Computed values

Task: estimate the hybrid DFT (HSE06) result for Si_Ga–Oᵢ in beta-gallium(III) oxide.
Answer: association energy for Si_Ga• + Oᵢ× -> (Si_Ga-Oᵢ)• (positive means attraction) 0.18 eV and association energy for Si_Ga• + Oᵢ′′ -> (Si_Ga-Oᵢ)′ (positive means attraction) 1.08 eV

Task: estimate the hybrid DFT (HSE06) result for Fᵢ–Hᵢ in monoclinic zirconium dioxide (P2₁/c, No. 14) (remark: F_i–H_i can rearrange into a lower defect; the host may rearrange around F_i(0); F_i can rearrange into a lower defect).
Answer: association energy for neutral defects (positive means attraction) 4.36 eV

Task: estimate the hybrid DFT (HSE06) result for C_N–Zn_Ga in wurtzite gallium nitride.
Answer: association energy for EF at midgap (positive means attraction) -0.35 eV, association energy for EF at the CBM (positive means attraction) -0.85 eV and association energy for neutral defects (positive means attraction) 0.80 eV

Q: What does PBE0 give for N_O–Hᵢ in rock-salt magnesium oxide (remark: N_O–H_i(+4) may not be converged)?
A: The association energy for N_O••• + Hᵢ• -> (N_O-Hᵢ)•••• (positive means attraction) is -0.60 eV.

Q: What does hybrid DFT (HSE06) give for V_Al–V_N in wurtzite aluminum nitride (P6₃mc, No. 186) (remark: v_Al can rearrange into a lower defect)?
A: The association energy for V_Al• + V_N•• -> (V_Al-V_N)••• (positive means attraction) is 2.30 eV, the association energy for V_Al• + V_N• -> (V_Al-V_N)•• (positive means attraction) is 2.84 eV, the association energy for V_Al× + V_N• -> (V_Al-V_N)• (positive means attraction) is 2.66 eV, the association energy for V_Al′ + V_N• -> (V_Al-V_N)× (positive means attraction) is 2.99 eV, the association energy for V_Al′′ + V_N• -> (V_Al-V_N)′ (positive means attraction) is 3.00 eV and the association energy for V_Al′′′ + V_N• -> (V_Al-V_N)′′ (positive means attraction) is 3.31 eV.

Q: What does hybrid DFT (HSE06) give for a vacancy of O next to a vacancy of O in anatase TiO2 (I41/amd)?
A: The association energy for Fermi level at the host's own trapped hole's level (positive means attraction) is -0.19 eV, the association energy for EF at midgap (positive means attraction) is -0.19 eV, the association energy for EF at the CBM (positive means attraction) is -0.19 eV and the association energy for neutral defects (positive means attraction) is -0.19 eV.

Q: What does PBE0 give for Mg_Hf–Sn_Hf in monoclinic hafnia (P2₁/c, No. 14) (remark: the host may rearrange around Mg_Hf–Sn_Hf(+2); the host may rearrange around Mg_Hf(+1))?
A: The association energy for Mg_Hf• + Sn_Hf• -> (Mg_Hf-Sn_Hf)•• (positive means attraction) is 0.31 eV.

Task: estimate the hybrid DFT (HSE06) result for Mg_B–Hᵢ in h-boron nitride.
Answer: association energy for Mg_B× + Hᵢ• -> (Mg_B-Hᵢ)• (positive means attraction) 2.33 eV, association energy for Mg_B′ + Hᵢ• -> (Mg_B-Hᵢ)× (positive means attraction) 3.47 eV and association energy for Mg_B′ + Hᵢ′ -> (Mg_B-Hᵢ)′′ (positive means attraction) -0.32 eV

Task: estimate the PBE0 result for F on O's site next to a vacancy of Ge in rutile GeO2 (P42/mnm) (remark: F_O–v_Ge can rearrange into a lower defect; v_Ge(-4) may not be converged; v_Ge can rearrange into a lower defect).
Answer: association energy for F_O• + V_Ge′′′′ -> (F_O-V_Ge)′′′ (positive means attraction) 2.70 eV

Q: What does hybrid DFT (HSE06) give for In on Zn's site next to S on O's site in wurtzite ZnO (P63mc)?
A: The association energy for In_Zn• + S_O× -> (In_Zn-S_O)• (positive means attraction) is -0.10 eV.

Task: estimate the hybrid DFT (HSE06) result for Ge on Al's site next to La on Al's site in α-Al2O3 (R-3c) (remark: some electrons of Ge_Al–La_Al(-3) may be the host's own; some electrons of Ge_Al(-3) may be the host's own).
Answer: association energy for EF at the CBM (positive means attraction) 0.94 eV

Q: What does hybrid DFT (HSE06) give for Hf_Si–V_Si in beta-silicon nitride (remark: Hf_Si–v_Si(-4) may not be converged; Hf_Si–v_Si can rearrange into a lower defect; some electrons of Hf_Si(-2) may be the host's own; v_Si(-4) may not be converged; v_Si can rearrange into a lower defect)?
A: The association energy for EF at the CBM (positive means attraction) is 0.59 eV.